Task: estimate the r2SCAN on HSE06 geometries result for the Si<sub>N</sub>–Ti<sub>Si</sub> pair in β-silicon nitride (charge 0, spin 1/2, on the N site with 3 Si at a mean 1.73 Å, about Cs symmetry, nucleus: Si with 3 N at 1.78 to 1.79 Å, 2.5 Å from the atom with the most spin) (remark: the isotropic part lacks core polarization).
Answer: isotropic HFCC of ²⁹Si 82.7 MHz and axial spin-dipolar term b of the ²⁹Si A-tensor (A∥ = a<sub>iso</sub> + 2b) 2.28 MHz

Task: estimate the r²SCAN result for S bound to a monovacancy in titanium in P6<sub>3</sub>/mmc (remark: not checked against measurements).
Answer: base-10 logarithm of the number of vacancies per host atom needed to bind half of the sulfur atoms at 100 °C -21.0, base-10 logarithm of the number of vacancies per host atom needed to bind half of the sulfur atoms at 400 °C -12.2 and base-10 logarithm of the number of vacancies per host atom needed to bind half of the sulfur atoms at 800 °C -8.1

Task: estimate the r2SCAN on r2SCAN+rVV10 geometries result for one He atom in amorphous SiOₓ with x = 1.5 (modelled as Si44O66) (at one cell's bottleneck, in a ring of 7 Si and 6 O atoms, centred 2.16 Å from the nearest atom of the undisturbed glass, closest contact He to O 2.34 Å) (remark: not checked against measurements; the glass is a bond-switching model).
Answer: bottleneck energy of the easiest permeation path through the glass, relative to the permeant in vacuum 0.35 eV and activation energy for diffusion, from the most stable site to the top of the easiest path through the glass 0.36 eV

Q: What does a mean-field microkinetic model on optB88-vdW//rev-vdW-DF2 (worse than guessing on published processes) give for thermal ALD, film: Ti₅Si₃, starting surface: Ti₅Si₃(0001), mixed Si/Ti termination, pulse sequence: TiI₄, Si₂Cl₆, H₂ (doses: 10 Pa for 2 s then 100 Pa for 10 s then 100 Pa for 10 s, with 5 s purges) (remark: this model missed its lab check; some by-products' volatility is assumed; no growth of Ti5Si3, with solid TiCl3 favoured; that may be false, as this functional puts deposition too far uphill)?
A: The net growth per cycle (GPC) of Si at 100 °C is 0.00 atoms/nm² and the net growth per cycle (GPC) of Ti at 100 °C is 0.00 atoms/nm².

Task: estimate the r2SCAN + transition-state theory result for interstitial hydrogen in amorphous indium gallium zinc oxide (In:Ga:Zn = 2:1:1) (remark: a learned potential made the glass; the activation energy is too high, to judge by measurements).
Answer: sample-to-sample σ of the diffusion activation energy E<sub>a</sub>(D), charge +1, temperature range 100–400 °C 0.17 eV

Task: estimate the RPBE//rev-vdW-DF2 result for the reaction CHC(O)CC(O)O* + O* → CC(O)CC(O)O* + OH* on Ir(100) (remark: not checked against measurements).
Answer: surface reaction energy ΔE, each adsorbate in its own cell 0.19 eV

Task: estimate the PBEsol result for NaCl in Fm-3m.
Answer: a 5.610 Å
Experimentally, it has a = 5.63 Å (NaCl type, 298 K).

Q: What does LAK on r2SCAN geometries give for a Zn atom (bonded to 4 O at 1.92 to 2.08 Å) in amorphous Ga-Zn oxide (Ga:Zn = 5:1) (defect-free, quenched sample 7) (remark: such values missed their lab check; a learned potential made the glass)?
A: The QCC C_Q for Zn-67 is -13.7 MHz.

Task: estimate the PBEsol on r2SCAN+rVV10 geometries result for a wurtzite Al<sub>0.67</sub>Sc<sub>0.33</sub>N(0001) film sandwiched between two Pt(111) electrodes under short-circuit boundary conditions (8 cation planes thick, ordered alloy with zigzag chains of the rarer cation, fcc Pt strained to fit the film, abrupt single-domain model, with Ga in place of all the outermost cations at its top interface) (remark: not checked against measurements).
Answer: difference in average electron barrier height of the two interfaces (polarization up minus down) 0.09 eV and energy asymmetry between the polar states, E(P<sub>up</sub>) − E(P<sub>down</sub>) -0.54 J m-2

Q: What does r2SCAN+rVV10 give for the band of the skeletal bend at N bonded to two C and Zr (mixed with the Zr-N stretch of N bonded to two C and Zr; one mode per cell) at the reacting site after the step Hf-O-H* + Zr(NMe2)4 → Hf-O-Zr(NMe2)3* + HNMe2 (earlier: HfCl4 binds at O-H and loses Cl as HCl, then H2O replaces the grafted group's Cl with OH, releasing HCl (three times)) on α-cristobalite SiO2(101) with 4.9 single silanols per nm² (1.6 nm² cell) (remark: such values missed their lab check in r2SCAN+rVV10; the product may have lower forms)?
A: The harmonic frequency is 482 cm-1 and the vibrational wavenumber in the harmonic approximation with hydrogen exchanged for deuterium is 424 cm-1.

Task: estimate the LAK on r2SCAN geometries result for a Ga atom (bonded to 4 O; 3.17 Å from the defect) at an O vacancy (charge +2; the missing O was bonded to 2 In and 2 Ga; nearest metals Ga at 2.0 Å, Ga at 2.1 Å, In at 2.4 Å, In at 2.5 Å and Ga at 3.2 Å) in In-Ga-O in the amorphous phase (In:Ga at. ratio 1:1) (remark: such values missed their lab check; a learned potential made the glass).
Answer: ⁷¹Ga NMR quadrupolar coupling parameter C_Q 12.6 MHz

Task: estimate the r2SCAN+rVV10//rev-vdW-DF2 result for atomic O adsorbed on Mo(321) precovered with 3.0 (CH3)3CN per nm² (1.67 nm² cell) (remark: the same calculation in rev-vdW-DF2 missed its lab check on clean surfaces; the layer has a lower arrangement that the search missed; the search may have missed a lower arrangement of the layer).
Answer: formation energy relative to H<sub>2</sub>O(g) and H<sub>2</sub>(g) -1.87 eV

Q: What does scalar-relativistic Hartree-Fock give for a pair of neutral Re and Ir atoms in vacuum (lowest-energy electronic solution found, vs. two non-interacting atoms) (remark: not checked against measurements)?
A: The potential energy of interaction with the atoms 0.45 Å apart is 7600.3 eV, the potential energy of interaction with the atoms 0.5 Å apart is 5339.6 eV, the potential energy of interaction with the atoms 0.6 Å apart is 2696.9 eV, the potential energy of interaction with the atoms 0.7 Å apart is 1474.7 eV, the potential energy of interaction with the atoms 0.8 Å apart is 842.5 eV and the potential energy of interaction with the atoms 0.9 Å apart is 494.8 eV.

Task: estimate the r²SCAN result for diffusion of the O interstitial or interstitialcy along the Σ3 (112)[1-10] symmetric tilt grain boundary in rock-salt TiN (remark: not checked against measurements).
Answer: migration energy along [1-10] 2.24 eV, migration energy along [11-1] 4.25 eV, lowest-direction migration energy relative to bulk 1.18 eV and migration barrier in the easiest direction minus the bulk's, plus the segregation energy -4.42 eV

Q: What does transition-state theory on r2SCAN+rVV10 give for the etch step (*O)(*Si)(*SiF)SiF + HF(g) → (*O)(*Si)SiF2 + *SiHF (HF breaking the Si-Si dimer bond; O inserted in one of its back bonds) on Si(100)(2×1) with two F atoms per dimer (one on each Si) (supercell cross-section 1.18 nm²) (remark: this method missed its lab check on barriers)?
A: The log₁₀[k(25 °C)/s⁻¹] for reaction from the adsorbed complex is -13.9, the log₁₀[k(250 °C)/s⁻¹] for reaction from the adsorbed complex is -2.7 and the log₁₀[k(600 °C)/s⁻¹] for reaction from the adsorbed complex is 3.2.

Q: What does PBEsol on r2SCAN geometries give for Fe<sub>Rh</sub> in rhodium silicide in Pnma (chemical-potential range limited by precipitation of the pure elements or by vacancies forming spontaneously, without other compounds as competing phases) (remark: not checked against measurements)?
A: The dissolution energy of Fe from bulk Fe (Rh-rich) is 1.17 eV and the dissolution energy of Fe from bulk Fe (Si-rich) is -0.60 eV.

Task: estimate the HSE06 result for the Si<sub>Hf</sub>–W<sub>Hf</sub> pair in baddeleyite-type hafnia (μ<sub>tot</sub>(q = 0) = 2 μB, μ<sub>tot</sub>(q = -1) = 1 μB, q = -1 in a metastable atomic configuration) (remark: such barriers missed their lab check, and real ones can be far lower).
Answer: classical thermal barrier for electron capture from the 1D configuration-coordinate model, starting charge state 0 0.01 eV and Marcus activation energy for electron capture by the defect in charge state 0 0.02 eV

Q: What does HSE06 ΔSCF on r2SCAN+rVV10 geometries give for a Ti atom (in C12H30N3Ti; bonded to 3 N, and to O of the surface) of the adsorbed product of the step O-H* + Ti(NEt2)4 → O-Ti(NEt2)3* + HNEt2 on hydroxylated (001) face of anatase-phase TiO<sub>2</sub> bearing 4.7 terminal OH groups per square nanometer (surface coverage 0.78 nm⁻²) (remark: its lab check passed, but had no case like this; the real surface's full reconstruction is left out; its calibration, in a metal, may not carry over; the product may have lower forms; less sure for a transition metal in a compound)?
A: The Ti 2p3/2 core ionization energy (relative to the vacuum level of the surface with no adsorbate, calibrated using one experimental peak) is 460.75 eV.

Q: What does DD-RSH-CAM give for Li<sub>Ge</sub> in tetragonal germania (remark: a further charge may be stable)?
A: The upper limit of the stable charge-state range is 1 e and the lower end of the stable charge-state range is -3 e.

Task: estimate the RPBE on rescaled r2SCAN geometries result for a freestanding nanowire (growth direction [010], diameter 0.77 nm) of AlCu<sub>3</sub> in Pmmn (a shorter than b, 20 atoms per repeat, as Al<sub>5</sub>Cu<sub>15</sub>, 300 K, current along the wire) (remark: not checked against measurements).
Answer: ballistic Landauer conductance at μ − E<sub>F</sub> = -0.2 eV 5.39 G₀, ballistic Landauer conductance at μ − E<sub>F</sub> = -0.1 eV 5.08 G₀, ballistic Landauer conductance at μ − E<sub>F</sub> = +0.1 eV 5.75 G₀ and ballistic Landauer conductance at μ − E<sub>F</sub> = +0.2 eV 5.59 G₀

Task: estimate the HSE06 result for interstitial H near the interfaces of the ZrO<sub>2</sub>/SiO<sub>2</sub> stack on Si(001) (0.7 Å into amorphous SiO<sub>2</sub> from interface 2, the first SiO<sub>2</sub>/ZrO<sub>2</sub> interface, bonded to 1 O at charge +1 and to 1 Zr at charge -1) (remark: one site in one model; shallow levels aren't counted; its depth differs with its charge).
Answer: equilibrium charge state at E<sub>F</sub> = E<sub>VBM</sub> of Si 1 e and stable charge q with the Fermi energy at the bottom of the Si conduction band -1 e

Q: What does DLPNO-CCSD(T)/CBS//B3LYP-D4 plus ωB97M-V/SMD solvation give for Si–N bond cleavage in Si(OH)<sub>3</sub>-NHSiH<sub>3</sub> (silicon nitride cluster model) via acid hydrolysis with aqueous H<sub>3</sub>O⁺ (no further explicit waters, etchant at 1 mol/L, associative path) (remark: this method missed its lab check; with so few waters the separated reactants lie too high, so the etchant seems too reactive)?
A: The Gibbs free energy of association of the separated reactants into the reactant complex at 25 °C is -29.6 kJ/mol, the free energy ΔG of the reaction intermediate referenced to infinitely separated reactants (adduct, 25 °C) is -25.0 kJ/mol, the G<sub>rel</sub>(TS2) at 25 °C (Si–N bond rupture, isolated reactants = 0) is 27.4 kJ/mol and the G(product complex) − G(separated reactants) at 25 °C is -89.0 kJ/mol.

Task: estimate the rev-vdW-DF2 result for dissociation of adsorbed SiH<sub>2</sub>OC(CH<sub>3</sub>)(CHC(CH<sub>3</sub>)(O)) into acac* and SiH<sub>2</sub>* on Ru(10-11) (acac: acetylacetonate) (remark: not checked against measurements).
Answer: surface reaction energy ΔE, each adsorbate in its own cell -0.70 eV

Task: estimate the r²SCAN result for an O atom (bonded to 3 Ga; 3.10 Å from the defect) at an O vacancy (charge +2; the missing O was bonded to 1 In and 2 Ga; nearest metals Ga at 2.1 Å, Ga at 2.4 Å, Ga at 2.8 Å, In at 3.2 Å and Ga at 3.4 Å) in amorphous In-Ga oxide (In:Ga = 1:2) (remark: not checked against measurements; a learned potential made the glass; includes a lasting rearrangement of the glass; without the cell's charged background, about 0.2 eV higher per unit of positive charge; with the core hole its sign may differ).
Answer: initial-state oxygen 1s core-electron binding energy minus its mean value in the film without defects 0.18 eV and O 1s binding energy shift in the initial-state approximation, relative to the same atom without the defect 0.15 eV

Q: What does r²SCAN give for a Zn atom (bonded to 4 O; 2.88 Å from the defect) at an O vacancy (charge +2; the missing O was bonded to 2 In and 1 Zn; nearest metals In at 2.2 Å, In at 2.3 Å, Zn at 2.5 Å, Zn at 2.9 Å and Ga at 3.5 Å) in amorphous InGaZnO_x (In/Ga/Zn molar ratio 2/1/2) (remark: not checked against measurements; a learned potential made the glass; without the cell's charged background, about 0.2 eV higher per unit of positive charge; with the core hole its sign may differ)?
A: The initial-state zinc 1s core-electron binding energy minus its mean value in the film without defects is 0.27 eV and the Zn 1s binding energy shift in the initial-state approximation, relative to the same atom without the defect is 0.28 eV.

Q: What does rev-vdW-DF2 give for a 6-layer stack of MoS<sub>2</sub> in AbA BcB AbA BcB CaC BcB stacking (sites labeled bottom to top, uppercase for anions and lowercase for cations) (remark: not checked against measurements)?
A: The interplanar spacing across the van der Waals gap between layers 1 and 2 from the bottom is 3.016 Å, the interplanar spacing across the van der Waals gap between layers 2 and 3 from the bottom is 3.016 Å, the interplanar spacing across the van der Waals gap between layers 3 and 4 from the bottom is 3.015 Å, the interplanar spacing across the van der Waals gap between layers 4 and 5 from the bottom is 3.015 Å and the interplanar spacing across the van der Waals gap between layers 5 and 6 from the bottom is 3.016 Å.

Task: estimate the r²SCAN result for a Zn atom (bonded to 4 O; 3.11 Å from the defect) at interstitial H (charge +1; as a hydroxyl; nearest metals Zn at 2.2 Å, In at 2.5 Å, In at 2.7 Å, Zn at 2.8 Å and Zn at 2.9 Å) in In-Zn-O in the amorphous phase (In:Zn at. ratio 1:2) (remark: not checked against measurements; a learned potential made the glass; without the cell's charged background, about 0.2 eV higher per unit of positive charge; with the core hole its sign may differ).
Answer: initial-state zinc 1s core-electron binding energy minus its mean value in the film without defects -0.25 eV and Zn 1s binding energy shift in the initial-state approximation, relative to the same atom without the defect -0.07 eV

Task: estimate the rev-vdW-DF2 result for SiH<sub>3</sub>CH<sub>3</sub> adsorbed on the Si-terminated NbSi<sub>2</sub>(10-12) surface pre-covered by 6.5 Br nm⁻² (cell cross-section 1.53 nm^2) (remark: the surface itself rearranges; an adsorbed state may be short-lived).
Answer: r(C–H) within the adsorbate 1.10 Å, r(C–Si) within the adsorbate 1.88 Å and maximum Si–H bond distance in the adsorbate 1.50 Å

Task: estimate the HSE06-D3(BJ)//r2SCAN+rVV10 with a ωB97M-V cluster correction result for the etch step F(g) → F (on the site's own Ge), with the surface's Ge-Ge (the named bond) parted (the first reaction of F• near the Ge-Ge chain bond of (*Ge)(*GeF)GeF2; once the site has reacted with 1 F2) on Ge(110) with one F on each top Ge atom (1.36 nm^2 surface supercell) (remark: not checked against measurements).
Answer: reaction energy relative to the separated reactants -3.22 eV

Task: estimate the DD-PBE0 on HSE06 geometries result for Nb on Zr's site next to Si on Zr's site in monoclinic ZrO2 in P21/c (charge 0, spin 1/2, about C1 symmetry, nucleus: O with 1 Nb at 2.00 Å and 2 Zr at 2.11 to 2.19 Å, 2.0 Å from the atom with the most spin).
Answer: a<sub>iso</sub>(¹⁷O) 3.39 MHz, A<sub>dip</sub>(¹⁷O) (A∥ = A<sub>iso</sub> + 2A_dip) -4.47 MHz, ¹⁷O quadrupole coupling constant -1.59 MHz and site spin magnetisation (Voronoi-cell integration) 0.034 electrons

Q: What does r2SCAN+rVV10 give for the ligand transfer F* + AlH(CH3)2 → H* + AlF(CH3)2, which hands H to a top Al atom (originally bonded to 2 O and 2 F) on fluorine-passivated α-Al<sub>2</sub>O<sub>3</sub>(0001) with 10.2 fluorine atoms per nm² (1.37 nm^2 surface supercell) (remark: the starting site has a lower form)?
A: The length of the newly formed H-Al bond in the product is 1.55 Å.

Task: estimate the transition-state theory with Eckart tunneling on PBE0-D3(BJ)//ωB97X-D3(BJ) result for the gas-phase reaction CpRh(CO)2 + HBr → RhBr(CO)<sub>2</sub> + C5H6 (remark: the same calculation in ωB97M-V missed its lab check on rates; a lower saddle may exist).
Answer: log10(k<sub>∞</sub>/cm³ molecule⁻¹ s⁻¹) at 100 °C -25.4, log10(k<sub>∞</sub>/cm³ molecule⁻¹ s⁻¹) at 200 °C -23.0, log10(k<sub>∞</sub>/cm³ molecule⁻¹ s⁻¹) at 300 °C -21.4 and log10(k<sub>∞</sub>/cm³ molecule⁻¹ s⁻¹) at 400 °C -20.2